Compound	Symmetry	Functional	Remark	Mean altermagnetic splitting in HSE06 [eV]
Fe1 Mo1 O5 P1	P4_122	a study of an altermagnet's splitting in HSE06 (with r²SCAN+U's k-mesh correction)	from a coarse k-mesh	0.150